First-principles data

## Si₀.₅Ge₀.₅(100) surface with each dimer's Si bearing OH and its Ge bearing H, on alternate sides of the dimer row, MoOCl4 adsorbed, in-plane cell area 1.22 nm²
r2SCAN+rVV10 results
remark: an electron probably moves on adsorption; one random arrangement of the alloy
change in the cell's dipole moment on adsorption (positive if its positive end points outward): -1.32 e Å
zero-point correction to the adsorption energy: 0.01 eV
harmonic entropy of adsorption (250 °C, 1 bar): -165 J/(mol K)

## Cl-capped silicon (100)-(2×1) surface, one Cl on each atom of the dimers, reaction Cl* + Hf(NEtMe)4 → NEtMe* + HfCl(NEtMe)3 (Hf(NEtMe)4 = tetrakis(ethylmethylamido)hafnium), supercell area 1.18 nm², p_gas = 10 Pa
transition-state theory on r2SCAN+rVV10 results
remark: this method missed its lab check on sticking probabilities; a lower path may exist
log10 of the reverse rate constant in s⁻¹ (250 °C): 10.6
log10 of the reaction probability per collision (250 °C): -15.7